* SiGe (F-43m), recoiling Si atom, bonded to 4 Ge, 144-atom cell at 0 K, kicked about 3° off [100], 53° from pointing at a bonded neighbour, on a line that passes 1.8 Å from the Ge atom 4.2 Å ahead: r2SCAN molecular dynamics (remark: not checked against measurements) TDE for any surviving defect 18.0 eV, threshold displacement energy for Frenkel pair formation (not necessarily involving the struck atom) 18.0 eV